Computed values

the gas-phase reaction AsH2(OtBu) → AsH2(OH) + Me2C=CH2 was studied in transition-state theory on r²SCAN-D4//PBE0-D3(BJ) (remark: not checked against measurements), where its log10(k∞/s⁻¹) at 200 °C equals -8.5, its log10(k∞/s⁻¹) at 300 °C equals -4.5 and its log10(k∞/s⁻¹) at 400 °C equals -1.7. Within r²SCAN, o-Hf0.25Zr0.75O2 (Pca2₁, polar) with 1.56% of O sites vacant and uncompensated (zero stress, single Zr24Hf8O63 SQS, homogeneous polarization switching via the tetragonal phase) (remark: not checked against measurements) is found to have a switching barrier Eb of 49.6 meV per formula unit, an energy difference between the reversed and initial states at fixed dopant positions of 0.8 meV per formula unit and a half of the polarisation reversal 2P_s along the c-axis of 52.6 μC/cm2. Within LAK on r²SCAN geometries, Ge (Fd-3m) with In on 1.56% of the Ge sites (6.8×10²⁰ cm⁻³) (periodic array of neutral dopants, at the undoped r2SCAN lattice, no spin-orbit coupling, conduction band edge taken at L) (remark: not checked against measurements) is found to have an E(lowest split CBM level, doped) − E_CBM(undoped) of 0.027 eV, a spectral weight of the lowest CBM-derived level of 83 %, a ΔE of the second-lowest split CBM level (doped minus undoped) of 0.245 eV and an unfolded spectral weight of the second-lowest component of the split conduction band minimum of 12 %. Within scalar-relativistic LDA, a single gas-phase pair of neutral Ge and Ba atoms (lowest potential curve found, separated-atom asymptote set to zero) (remark: not checked against measurements) is found to have a V(r = 1.3 Å) of 60.30 eV, a V(r = 1.4 Å) of 40.42 eV, a V(r = 1.5 Å) of 26.77 eV, a V(r = 1.6 Å) of 17.41 eV, a V(r = 1.8 Å) of 6.643 eV and a V(r = 2 Å) of 1.667 eV.